| Crystal | Space group | Case | Functional | Density of states within about 0.2 eV of the Fermi level [states/eV per atom] |
|---|---|---|---|---|
| La4Au3Cu | Pmm2 | on the lattice of La4Ir3Cu | GGA-PBEsol | 0.864 |
| TiPdGe | P-62m | +1% uniaxial deformation along [1-100] | DFT-LDA | 0.539 |